Calculated properties

ordered Sc0.5In0.5N, (010)-cut slab, about 9 Å thick; HSE06; ionization potential: 4.7 eV
Ga2AlP2As (010) (Imm2, #44), 7.8 Å film; r²SCAN; ionization potential: 5.6 eV